At the SevenNet-0 (machine-learned potential) level, Li4LaSb3O8 in I4mm (remark: doubtful: the cell and its end members may not have kept one structure) shows a mixing energy relative to LiLaO₂ and LiSbO₂ in the P4/nmm structure of 22.47 meV atom⁻¹.